{"formula": "Zr13S24 (113)", "sg": "P-1", "case": "Zr7S12 termination above Zr6S12", "xc": "r2SCAN meta-GGA", "electron work function [eV]": 4.59}
{"formula": "In2GeS4 (001)", "sg": "Pnma", "case": "S termination above S, from the bulk band edges", "xc": "r2SCAN meta-GGA", "valence band maximum below the vacuum level [eV]": 5.87}
{"formula": "GaAl3N4", "sg": "P-43m", "case": "substitutional C impurity at the N site", "xc": "r2SCAN with HSE06 band edges", "(0/-) charge transition level above the VBM [eV]": 1.86, "(0/-) charge transition level below the CBM [eV]": 2.77}
{"formula": "CdZn3Se4", "sg": "Amm2", "case": "substitutional Li impurity at the Cd site", "xc": "DD-RSH-CAM", "remark": "further charges may be stable", "(+/-) charge transition level above the VBM [eV]": 0.24, "(+/-) charge transition level below the CBM [eV]": 2.37}
{"formula": "Cu0.5Ag0.5GaSe2", "sg": "I-42d", "case": "random alloy", "xc": "r2SCAN meta-GGA", "E_form [eV atom⁻¹]": -0.55}
{"formula": "TaNb2Mn3 (100)", "sg": "P4/mmm", "case": "half a plane of Mn termination above TaNb2", "xc": "r2SCAN meta-GGA", "perpendicular relaxation of the outermost manganese atoms away from the slab's central plane [angstrom]": -0.28}
{"formula": "zircon-type HfSiO4", "case": "N-Y pair (N_O–Y_Hf)", "xc": "HSE06 hybrid DFT", "remark": "the host may rearrange around N_O–Y_Hf(+1)", "metastable (2+/+) charge transition level above the VBM [eV]": 0.89, "metastable (2+/+) charge transition level below the CBM [eV]": 6.35}
{"formula": "CaF2", "sg": "Fm-3m", "case": "calcium–fluorine divacancy (V_Ca–V_F)", "xc": "HSE06 hybrid DFT", "total spin moment for q = 0 [Bohr magnetons]": 1, "total spin moment for q = -1 [Bohr magnetons]": 0, "total spin moment for q = -2 [Bohr magnetons]": 1}
{"formula": "AlAs", "case": "S migration by the vacancy mechanism, zinc-blende, on As's site, paired with a vacancy of As, charge -2", "xc": "HSE06 hybrid DFT", "remark": "this method missed its lab check", "Em (3D) [eV]": 2.76}
{"formula": "pyrochlore Y2Ge2O7", "case": "missing Ge atom", "xc": "r2SCAN with HSE06 band edges", "300 K emission peak width (FWHM) for capture of a CBM electron by the -3 charge state [eV]": 0.68}
{"formula": "MgIn2F4 (110)", "sg": "C2/c", "case": "In termination above F, from the bulk band edges", "xc": "HSE06 hybrid DFT", "valence band maximum below the vacuum level [eV]": 4.20}
{"formula": "P2Se3", "sg": "P21/c", "xc": "r2SCAN+rVV10", "energy cost of exfoliation per unit area (ΔE_exf) [meV Å⁻²]": 17.7, "exfoliation energy E_exf [meV/atom]": 90, "single-layer ionisation potential [eV]": 5.80, "E_vac − E_CBM (monolayer) [eV]": 3.55}